Formula  Space group  Case  Method  Remark  Result
zinc-blende GaAs  F-43m  C on As's site, charge -1, Td symmetry, atom: the defect's C, with 4 Ga as neighbours  r2SCAN  -  highest local vibrational mode (LVM) frequency with only this atom allowed to move 545 cm^-1; single-atom vibrational frequency along the axis of intermediate stiffness with all other atoms frozen 544 cm^-1; lowest vibrational wavenumber from the single-atom partial Hessian (all other atoms frozen) 544 cm^-1
amorphous Si<sub>4</sub>O<sub>5</sub>N<sub>2</sub> with one added Mo atom  -  charge +2, Fermi level at mid-gap, mean over cells' lowest sites  r²SCAN+rVV10 on r²SCAN geometries  not checked against measurements; a learned potential made the glass  dissolution energy relative to bulk Mo 4.48 eV; solution energy with a gas-phase Mo atom as reference -1.51 eV
one Ga atom on free-standing monolayer h-BN with a four-atom hole (one B and its three neighbours)  -  -  RPBE on r²SCAN+rVV10 geometries  the same calculation in r2SCAN+rVV10 missed its lab check; the top is a crossing of two electronic states  transition-state energy for penetration relative to the free atom 2.15 eV; energy relative to an adatom on the pristine sheet at the transition state for passing through 2.07 eV
amorphous SiOCN with 11 at.% H (Si<sub>40</sub>O<sub>40</sub>N<sub>18</sub>C<sub>10</sub>H<sub>14</sub> model)  -  reaction Si-N + HF → Si-F + H-N of one molecule with one Si-N bond, lowest found in a search over such bonds  r²SCAN+rVV10  barely checked against measurements; the glass is a bond-switching model; probably about 0.2 eV too low, to judge by coupled cluster on molecules; the molecule may have easier ways to react  transition-state energy relative to the gas-phase molecule and pristine glass -0.15 eV
a 4-layer stack of MoS2 in AbA BcB CaC AbA stacking  -  sites lettered from the bottom, anions in capitals  rev-vdW-DF2  not checked against measurements  VBM energy with the top-side vacuum level set to zero -5.626 eV; conduction band minimum relative to the top vacuum level -4.660 eV
Th segregant at the Ta-terminated Ir(111)/WC-type TaN(0001) coincidence interface  -  one solute atom per 1.02 nm², matched at 16:13 surface cells, rotated by 13.9°, TaN strained by 2.7% and 2.7%  RPBE  the same calculation in r2SCAN missed its lab check; an idealized interface, with no sites tried inside the TaN; the conductor would break within itself first  Rice-Wang change in cleavage work per impurity atom (negative when embrittling), impurity left on the TaN side of the cleaved interface -0.62 eV
zinc-blende InP  F-43m  Ge on P's site, charge -1, no free-carrier scattering, 1e20 defects/cm³  PBEsol (partly with r²SCAN force constants) + T-matrix and Boltzmann transport  the same calculation in r2SCAN missed its lab check on dopants that give free carriers; the defect's scattering is probably a little low  avg. phonon-defect scattering rate (ΔIFC only, f = 0.5 THz) 0.011 ns⁻¹; avg. phonon-defect scattering rate (ΔIFC only, f = 1 THz) 0.30 ns⁻¹; avg. phonon-defect scattering rate (ΔIFC only, f = 1.5 THz) 12 ns⁻¹; avg. phonon-defect scattering rate (ΔIFC only, f = 2 THz) 32 ns⁻¹; avg. phonon-defect scattering rate (ΔIFC only, f = 3 THz) 1.2 ns⁻¹
gas-phase dissociation CF3Cl⁻ (much stretched) → CF3 + Cl⁻  -  -  ωB97M-V//ωB97X-D3(BJ)  not checked against measurements  E<sub>diss</sub> at 0 K 0.54 eV
Si<sub>32</sub>P<sub>4</sub>O<sub>74</sub> supercell representing PSG with Si/P = 8  -  one Xe atom, at one cell's lowest site, centred 3 Å from the nearest atom of the undisturbed glass, closest contact Xe to O 3.25 Å  r²SCAN on r²SCAN+rVV10 geometries  not checked against measurements; the glass is a bond-switching model; bonds of the glass change; counted from a lower form of the glass  E(host + dissolved gas) − E(host) − E(free gas) 0.27 eV
free pair of neutral manganese and palladium atoms  -  lowest electronic state found, relative to the separate atoms  scalar-relativistic PBE0  not checked against measurements  two-body interaction energy at 0.25 Å separation 11647.2 eV; two-body interaction energy at 0.3 Å separation 7486.0 eV; two-body interaction energy at 0.35 Å separation 5027.0 eV; two-body interaction energy at 0.4 Å separation 3499.9 eV; two-body interaction energy at 0.45 Å separation 2506.3 eV; two-body interaction energy at 0.5 Å separation 1845.0 eV
the reaction CH3C* → CH2C* + H* on Mo/Si-terminated tetragonal MoSi2(110)  -  -  RPBE//rev-vdW-DF2  not checked against measurements  ΔE<sub>rxn</sub> (species adsorbed separately) 0.53 eV
C<sub>2</sub>H<sub>5</sub>(ads) → CH<sub>3</sub>(ads) + CH<sub>2</sub>(ads) on Ni(111)  -  -  RPBE//rev-vdW-DF2  -  E<sub>a</sub> from the adsorbed reactant 1.07 eV
gaseous SH⁻  -  singlet, anion of: sulfanyl radical  ωB97X-D3(BJ)  -  d(S–H) 1.344 angstrom
Al(C<sub>2</sub>H<sub>5</sub>)Br<sub>2</sub> on Al-terminated γ-TiAl(110)  -  -  detailed balance with unit sticking on rev-vdW-DF2  this method missed its lab check on binding energies  log10 of the desorption rate constant in s⁻¹ at 200 °C -1.5; log10 of the desorption rate constant in s⁻¹ at 300 °C 1.8; log10 of the desorption rate constant in s⁻¹ at 400 °C 4.1
amorphous SiO<sub>2</sub> (4.1 OH/nm²)  -  etch step (*O)2SiF2 + HF(g) → (*O)SiF3 + *OH (HF breaking the Si-O back bond; once the site has reacted with 1 HF), at a site where one Si atom starts bonded to F at 1.57, F at 1.57, O at 1.61, O at 1.61 Å, 1.45 nm² cell  r²SCAN+rVV10  one patch of a glass that a learned potential made; one site of one small amorphous model; the surface is metastable, as it has a lower form  ZPE(TS) − ZPE(adsorbed state) -0.07 eV; ΔZPE of the transition state relative to the separated reactants 0.01 eV; ΔZPE_ads (before reaction) 0.08 eV; ΔE<sub>ZPE</sub> for the reaction, from isolated reactants to product 0.08 eV
In-Ga-Zn oxide (amorphous, 1:4:1 metal atomic ratio)  -  Ga atom (neighbours O at 1.83, 1.88 and 1.95 Å; H at 1.57 and 1.98 Å; nearest metal Zn at 3.02 Å; 1.57 Å from the defect) at an O vacancy holding two H (charge 0; as two H on metals; the missing O was bonded to 3 Ga; nearest metals Ga at 1.8 Å, Ga at 2.0 Å, Ga at 2.4 Å, Ga at 2.8 Å and Zn at 3.2 Å)  r²SCAN ΔSCF  not checked against measurements; a learned potential made the glass  ΔE<sub>B</sub>(Ga 2p) with respect to the pristine-film Ga average -0.12 eV